| compound | space group | case | functional | remark | result |
|---|---|---|---|---|---|
| AsBaCaCdP | Cmc2$_1$ | (110)-oriented surface, film 12.7 angstroms in thickness | DFT-PBEsol | - | surface energy σ 0.9 J/m² |
| Ga$_7$Te$_{10}$ | R32 | Li$_{\mathrm{Te}}$ (site 3 of 5), 1/20 substitution | r2SCAN+SOC | doubtful: it includes the strain energy of another functional's geometry | substitutional energy 0.3 eV |
| Pt$_3$S$_4$Se$_4$Sn | Cm | nanosheet, 2 monolayers | HSE12+SOC | doubtful | CBM depth below vacuum 4.8 eV |
| S$_2$SeTeZn$_4$ | Pm | -2.4% biaxial epitaxial strain on (001), i.e. {10-10} referred to the hexagonal parent cell | WC | - | calculated widest gap in the density of states around E$_F$ 0.538 eV; calculated gap between the highest occupied and lowest unoccupied levels 0.538 eV |
| Cd$_2$SeTe$_2$Zn | I$\bar{4}$m2 | (100)-oriented surface, film 11.0 angstroms in thickness | DFT (r2SCAN) | - | CBM depth below vacuum 3.9 eV |
| AgBaS$_2$SeY | Cmcm | - | r2SCAN+D3(BJ) | - | calculated widest gap in the density of states around E$_F$ 1.827 eV; calculated gap between the highest occupied and lowest unoccupied levels 1.827 eV |
| CuFePd$_3$ | Cmcm | (001)-oriented surface, film 5.8 angstroms in thickness | DFT (LDA) | doubtful: it includes the strain energy of another functional's geometry | surface energy σ 2.2 J/m² |
| AsBiCoO$_5$ | P$\bar{1}$ | - | mBEEF | - | highest spin magnetic moment among all atomic sites 2.682 μ_B |